DFT results

Compound	Space group	Functional	Volume [Å³/atom]
Al2BAs3	Imm2	HSE06 hybrid DFT	20
VMo2	Cmcm	vdW-DF2	16